Computed values

Within hybrid DFT (HSE06), half-Heusler ZrPtSn is found to have a calculated Eg^dir of 2.17 eV and a bandgap calculated with spin–orbit coupling (SOC) of 1.19 eV. monoclinic Ag₂HgGeTe₂Se₂ (space group C2, No. 5) was studied in hybrid DFT (HSE06), where its calculated Eg^dir equals 0.69 eV. Within hybrid DFT (HSE06), tetragonal AgZn₂GaSe₄ (space group I4̄2m, No. 121) is found to have a calculated Eg^dir of 1.89 eV. Within HSE06+D3, orthorhombic Rb₂Se₂O₅ (space group C222₁, No. 20) is found to have a calculated Eg^dir of 3.49 eV, a bandgap calculated with spin–orbit coupling (SOC) of 3.49 eV, a density of 4.19 g/cm³ and a decomposition energy ΔEd (compound minus competing phases) of -10 meV/atom. orthorhombic Ti₃SnO₈ (space group Cmmm, No. 65) was studied in hybrid DFT (HSE06), where its calculated Eg^dir equals 3.38 eV. Ba3Ga4O9 (space group P-1) was studied in hybrid DFT (HSE06), where its calculated Eg^dir equals 4.74 eV. tetragonal CdBe₄Te₅ (space group I4̄m2, No. 119) was studied in hybrid DFT (HSE06), where its calculated Eg^dir equals 2.48 eV. Within hybrid DFT (HSE06), LiAlSi (space group F-43m) is found to have a calculated Eg^dir of 2.29 eV, a density of 2.00 g/cm³ and a decomposition energy ΔEd (compound minus competing phases) of -99 meV/atom. trigonal LaHfSbO₆ (space group P312, No. 149) was studied in hybrid DFT (HSE06), where its calculated Eg^dir equals 5.25 eV and its bandgap calculated with spin–orbit coupling (SOC) equals 5.19 eV. Within hybrid DFT (HSE06), ilmenite-type MgSnO₃ (space group R3̄, No. 148) is found to have a calculated Eg^dir of 4.77 eV. Ba2YBiO6 (space group C2/m) was studied in hybrid DFT (HSE06), where its calculated Eg^dir equals 3.93 eV, its density equals 7.07 g/cm³ and its decomposition energy ΔEd (compound minus competing phases) equals -80 meV/atom. hexagonal Mg₃BN₃ was studied in hybrid DFT (HSE06), where its calculated Eg^dir equals 2.53 eV.